rhombohedral Sr3Hg11Te2 in R-3m, no. 166 by r²SCAN+rVV10 -> volume per atom 28.1 A^3/atom
CdInAlTe4 in I-4 by r²SCAN+rVV10, averaged at 300 K -> average hole effective mass 0.53 m_e
monoclinic CaV2O6 in C2/m, no. 12 by G0W0 with spin-orbit coupling -> theoretical bandgap energy 5.01 eV
hexagonal CsAlF4 in P-62m, no. 189 by r²SCAN, for one domain at 0 K -> abs(d33) 0.0 pC/N
monoclinic PdBr2 in C2/m, no. 12 by r²SCAN+rVV10 -> D_calc 5.50 g/cm³, E_coh per atom 2.84 eV atom⁻¹ [experimental value: PdBr2 (P21/c): cohesive energy = 2.47 eV per atom (heats of formation); PdBr2 (amorphous): density = 5.173 g/cm³ (288 K)]
trigonal Tl2TeO3 in P-3m1, no. 164 by DFT-r2SCAN -> magnetic moment 0.00 Bohr magnetons per atom
half-Heusler MgAgSb by DFT-r2SCAN -> D_calc 5.71 g/cm³, E_coh per atom 2.63 eV atom⁻¹
orthorhombic ordered CrSeI0.5Br0.5 in Ama2, no. 40 by r²SCAN+rVV10 -> average electron effective mass 0.12 m_e
orthorhombic NiBeSi in Pnma, no. 62, spin-unpolarized by DFT-r2SCAN -> theoretical bandgap energy 0.00 eV
NiTh2N3 in Immm by DFT-r2SCAN -> D_calc 10.98 g/cm³, E_coh per atom 6.59 eV atom⁻¹, DOS at the Fermi level 0.23 per eV per atom
orthorhombic SrBr2 in Pnma, no. 62 by DFT-HSE06 -> theoretical bandgap energy 5.59 eV
triclinic LiBiCl4 in P-1, no. 2 by r²SCAN+rVV10 -> lowest optical phonon frequency at Γ 35 cm⁻¹, frequency of the highest optical mode at the Γ point (LO–TO splitting included) 318 cm⁻¹, average frequency ω_avg of the polar lattice vibrations 69 cm⁻¹
Li4AgB2 in P-3m1 by r²SCAN+rVV10 -> ΔEf -0.11 eV atom⁻¹
RbCuO in Cmcm by r²SCAN+rVV10 -> lowest optical phonon frequency at Γ 49 cm⁻¹, frequency of the highest optical mode at the Γ point (LO–TO splitting included) 662 cm⁻¹
orthorhombic Ti2MoB2 in Cmmm, no. 65 by DFT-r2SCAN -> volume per atom 11.5 A^3/atom
orthorhombic K2NaAuO2 in Ibam, no. 72 by DFT-HSE06 -> theoretical lowest direct bandgap 3.24 eV